First-principles data

PBEsol ΔSCF on r²SCAN+rVV10 geometries gives a Si atom (in H8NSi3; bonded to 3 H and N; one of 2 alike) of the adsorbed product of the step O-H* + SiH3(NSi2H6) → O-SiH2(NSi2H6)* + H2 on non-crystalline SiO₂ carrying 4.1 OH per nm² of surface (coverage 0.69 per nm²) (remark: not checked against measurements; one small patch, and a learned potential made the glass; the surface is metastable, as it has a lower form; the product may have lower forms) a core-level Si 2p3/2 binding-energy shift (relative to Si bonded to 3 H and N in gaseous SiH3(NSi2H6)) of -0.56 eV.